Simulation summary

Formula & System & Method & Remark & Result \\
\hline
cyclo-C(CH2)CHCHCHCH adsorption structure on Ir(111) & - & detailed balance with unit sticking on RPBE//rev-vdW-DF2 & the same calculation in rev-vdW-DF2 missed its lab check on binding energies & log10 k_des(200 °C) in s⁻¹ -1.1; log10 k_des(300 °C) in s⁻¹ 2.4; log10 k_des(400 °C) in s⁻¹ 4.9 \\
Si27C18O45H54 model of porous organosilicate glass (SiCOH) with two methyls for every three silicon atoms & reaction Si-O + NH3 → Si-NH2 + H-O of one molecule with one Si-O bond, averaged over 3 representative bonds & r2SCAN on r2SCAN+rVV10 geometries & the same calculation in r2SCAN+rVV10 missed its lab check on reaction energies; the glass is a bond-switching model & energy of reaction from the separated gas molecule and glass, negative when energetically favored 0.74 eV \\